{"compound": "Mn2Te3", "space_group": "P63/mcm", "system": "(10-11) surface plane, thickness t = 6.1 Å", "method": "r2SCAN", "work function [eV]": 4.7}
{"compound": "IrV5", "space_group": "Cmmm", "system": "(010) surface plane, thickness t = 18.7 Å", "method": "r2SCAN", "work function [eV]": 4.8}
{"compound": "In3GaP2Sb2", "space_group": "Pm", "method": "TM", "mean density of states in a window of roughly ±0.4 eV centred on EF [states/eV per atom]": 0.099}
{"compound": "CrMn3MoV", "space_group": "I4/mmm", "method": "SevenNet-l3i5 (machine-learned potential)", "Debye temperature from elastic wave velocities [K]": 371.1}
{"compound": "AlLaSi2", "space_group": "P-3m1", "system": "(11-20) surface plane, thickness t = 8.3 Å", "method": "HISS+SOC", "remark": "doubtful: it includes the strain energy of another functional's geometry", "surface formation energy [J/m2]": 1.0}
{"compound": "AuKS3", "space_group": "C2/c", "method": "AM05", "hole effective mass (harmonic mean over directions) [m0]": 1.411}
{"compound": "Al5Cu7Zr", "space_group": "Cm", "system": "neutral copper vacancy (V_Cu) (site 2 of 3), relative to the pure elements, supercell of 26 atoms", "method": "PBEsol", "ΔEf [eV]": 1.6}
{"compound": "Ge3NiSr", "space_group": "I4mm", "system": "(100) surface plane, thickness t = 4.3 Å", "method": "r2SCAN+rVV10", "mean density of states in a window of roughly ±0.2 eV centred on EF [states/eV per atom]": 0.627}
{"compound": "InPd7", "space_group": "Fm-3m", "system": "lead dopant on an indium site (Pb_In), sublattice concentration 1/4", "method": "r2SCAN+SOC", "substitution energy E_sub [eV]": 0.8}
{"compound": "S2TeZn3", "space_group": "P3m1", "system": "(11-20) surface plane, thickness t = 7.9 Å", "method": "HSE06", "valence band maximum below the vacuum level [eV]": 6.0}
{"compound": "Cu2Se3Zr", "space_group": "P21/m", "method": "r2SCAN+D3(BJ)", "CBM effective mass [m0]": 0.56}
{"compound": "Bi4S2Sb2Te7", "space_group": "P1", "system": "isolated sheet, 1L", "method": "LDA", "remark": "doubtful", "valence band maximum below the vacuum level [eV]": 5.6}